According to MS2, ordered Zn0.5Cd0.5SnO3 (R3, No. 146) has a harmonic mean of the directional hole effective masses of 2.512 m_0.
According to DFT-r2SCAN, NaLiBa2Pd2H6 (P-3m1) has a harmonic mean of the directional hole effective masses of 0.633 m_0.
At the DFT (LDA) level, ordered Ba0.5Sr0.25Ca0.25TiO3 (I4/mmm, No. 139) (remark: doubtful) shows a harmonic mean of the directional hole effective masses of 1.145 m_0.
At the rev-vdW-DF2 level, a nanosheet of BN (P-6m2, No. 187) (number of layers: 2) shows a harmonic mean of the directional hole effective masses of 1.309 m_0.
According to optB88-vdW, Ag2ZnSiSe4 (I-4, No. 82) (remark: doubtful) has a harmonic mean of the directional hole effective masses of 0.281 m_0.
At the WC level, Cs4HFI2 (Cmmm, No. 65) (remark: doubtful) shows a harmonic mean of the directional hole effective masses of 5.512 m_0.
At the DFT (LDA) level, Ge3N4 (I-43d, No. 220) (remark: doubtful) shows a harmonic mean of the directional hole effective masses of 1.477 m_0.
According to DFT-PBEsol, Zn3Cd2HgS6 (Pm, No. 6) has a harmonic mean of the directional hole effective masses of 0.272 m_0 and a formation energy referenced to the Pm phases of Cd5HgS6 and Zn5HgS6 of 7.238 meV per atom.
At the DFT-PBEsol level, InSbY3Al3N8 (Pm, No. 6) (remark: doubtful) shows a harmonic mean of the directional hole effective masses of 1.451 m_0.
At the DFT-r2SCAN level, KLaTi2O6 (I-42m) (remark: doubtful) shows a harmonic mean of the directional hole effective masses of 1.271 m_0.
At the revPBE+D3(BJ) level, a nanosheet of Sb2Te3 (R-3m, No. 166) (1 monolayer) shows a harmonic mean of the directional hole effective masses of 0.217 m_0.
At the DFT-PBEsol level, a nanosheet of ordered MoTe0.75S0.25Se shows a harmonic mean of the directional hole effective masses of 0.729 m_0 and an E_mix (reference: MoSSe and MoTeSe sheets of the same type) of 4.933 meV per atom.
According to DFT (LDA), a nanosheet of ordered HfS0.5Se1.5 (Pm, No. 6) (number of layers: 3) has a harmonic mean of the directional hole effective masses of 0.183 m_0.
According to DFT (LDA), a nanosheet of SnSSe (P3m1, No. 156) (number of layers: 3) (remark: doubtful) has a harmonic mean of the directional hole effective masses of 0.379 m_0.
At the DFT (LDA) level, ordered SnS0.5Se0.5 (P21/m, No. 11) (remark: doubtful) shows a harmonic mean of the directional hole effective masses of 0.427 m_0.
At the DFT-PBEsol level, SnPbZrTiO6 (Pmm2, No. 25) shows a harmonic mean of the directional hole effective masses of 0.480 m_0 and a maximum phonon frequency at Γ (simulation cell) of 760.8 1/cm.
According to rev-vdW-DF2, a nanosheet of ordered W0.5Mo0.5S1.5Se0.5 (Cm, No. 8) (1 monolayer) has a harmonic mean of the directional hole effective masses of 0.530 m_0.
According to DFT-PBEsol, ordered Cs0.5Li0.5Br0.75Cl0.25 (P4mm, No. 99) has a harmonic mean of the directional hole effective masses of 0.816 m_0 and a formation energy referenced to the P4/nmm phases of CsLiBr2 and CsLiCl2 of 7.545 meV per atom.
At the DFT (LDA) level, TiSiN2O (Cc, No. 9) (remark: doubtful) shows a harmonic mean of the directional hole effective masses of 2.006 m_0.
At the GLLB-SC level, TiSn2S6 (C2/m) shows a harmonic mean of the directional hole effective masses of 0.548 m_0.
At the DFT (LDA) level, a nanosheet of ordered ZrS0.5Se1.5 (Cm, No. 8) (number of layers: 2) shows a harmonic mean of the directional hole effective masses of 0.165 m_0.
According to PBEsol+D3(BJ), ordered Mg0.5Zn0.5Se (R3m, No. 160) has a harmonic mean of the directional hole effective masses of 0.299 m_0.
According to PBE+D3(BJ), Cs2Pb2BrCl5 (I4/mmm) has a harmonic mean of the directional hole effective masses of 0.190 m_0 and a maximum phonon frequency at Γ (simulation cell) of 254.5 1/cm.
According to DFT (LDA), Al3InGa2P2Sb4 (C2, No. 5) has a harmonic mean of the directional hole effective masses of 0.123 m_0 and a formation energy referenced to the I-4m2 phases of In2GaPSb2 and Al2GaPSb2 of 0.195 meV per atom.